Computed values

We ran r²SCAN on ThAu<sub>2</sub>In (No. 225) and found that its average partial charge on thorium by Bader partitioning is 1.95 e, its average partial charge on gold by Bader partitioning is -1.11 e and its average partial charge on indium by Bader partitioning is 0.27 e.

We ran r²SCAN on CrRh2Zn (P4/mmm) and found that its calculated bandgap is 0.00 eV.

We ran r²SCAN shifted to the HSE06 gap on SrTbCuSe3 (Cmcm) and found that its refractive index n along [100] at λ = 589 nm is 2.82, its refractive index along the b axis at 589 nm is 2.72 and its refractive index at 589 nm for light polarized along c is 2.80.

We ran r²SCAN on Zr<sub>3</sub>Rh<sub>2</sub>Ga<sub>4</sub> (No. 174) and found that its volume is 17.2 Å³/atom.

When AgCoF<sub>5</sub> (No. 15) is calculated with r²SCAN+U, the electron density-of-states effective mass is 8.4 m₀, the effective conduction band density of states (300 K) is 6.1e+20 cm⁻³, the energy separation to the next conduction band of the same spin is 0.67 eV, the hole effective mass is 2.6 m₀, the effective hole mass for density of states calculations is 4.1 m₀ and the effective valence band density of states (300 K) is 2.1e+20 cm⁻³.

When In<sub>2</sub>HfF<sub>11</sub> (No. 72) is calculated with HSE, the highest F on-site moment magnitude within atom-centered spheres is 0.64 μ_B.

We ran r²SCAN+SOC on YBiHgO<sub>4</sub> (No. 12) and found that its valence-band spin-splitting energy is 0.00 meV, its valence-band spin-splitting strength α<sub>v</sub> is 0.00 eV Å, its spin-splitting energy ΔE (CB) is 0.00 meV and its spin-splitting strength α in the conduction band is 0.00 eV Å.

When LaMg<sub>3</sub>Al<sub>8</sub> (No. 156) is calculated with r²SCAN, the real part ε<sub>1</sub> of the complex permittivity for 633 nm light is -21 and the imaginary permittivity ε″ at 633 nm is 32.